Simulation summary

amorphous SiO$_{2}$ surface with 4.1 OH groups per nm², band of the Si-O stretch of O bonded to Hf and Si (one mode per cell) at the reacting site after the step O-H* + Hf(NEtMe)4 → O-Hf(NEtMe)3* + HNEtMe, 1.5 nm² surface cell
functional: r²SCAN+rVV10
remark: not checked against measurements; one small patch, and a learned potential made the glass; the product may have lower forms
I$_{IR}$ per cell (E ⊥ surface): 230 km/mol

clean α-Al$_{2}$O$_{3}$(0001) surface, band of the C-H stretch of CH3 bonded to Si (one mode per cell) at the reacting site after the step SiMe3(NMe2) → SiMe3* + NMe2*, 1.4 nm² surface cell
functional: rev-vdW-DF2
remark: not checked against measurements; the product may have lower forms
I$_{IR}$ per cell (E ⊥ surface): 0.1 km/mol